OH-terminated amorphous SiO2 (4.1 OH nm⁻²), reaction [C2H3O2]* + HfCp2Me2 → Me* + [C2H3O2]Hf(C5H5)2Me (HfCp2Me2 = bis(cyclopentadienyl)dimethylhafnium) at a full inhibitor layer of acetic acid (bound by AcOH + OH* → C2H3O2* + H2O; 3.4 per nm²), cell footprint 1.45 nm², gas pressure set to 10 Pa; transition-state theory on r²SCAN+rVV10 (remark: not checked against measurements; one patch of a glass that a learned potential made; the separated products may be too high; the slab has a lower form; with estimated vibrations); Arrhenius-form activation energy for release of the gaseous product from the surface at 250 °C 0.70 eV; log₁₀ of the Arrhenius prefactor for desorption of the gaseous reaction product, in s⁻¹, at 250 °C 19.0; log10[k_des(product) (s⁻¹)] at 250 °C 12.3